Y2ScAlO6 (space group P21/c), at 600 K | r²SCAN | lattice thermal conductivity κL 3.5 W m⁻¹ K⁻¹ | isotopically pure lattice thermal conductivity 3.5 W m⁻¹ K⁻¹ | lattice thermal conductivity at a grain size of 100 nm 2.8 W m⁻¹ K⁻¹ | phonon thermal diffusivity 1.0 mm²/s | isochoric heat capacity per unit volume 3.42 MJ/(m³ K) | specific-heat-weighted anharmonic phonon linewidth in percent of frequency 4.0
CaPdIn (space group Pnma) | r²SCAN | √⟨u_a²⟩ of In at 298 K 0.104 Å | rms displacement of In along the b axis at 298 K 0.101 Å | root-mean-square displacement of indium along the c axis at 298 K 0.095 Å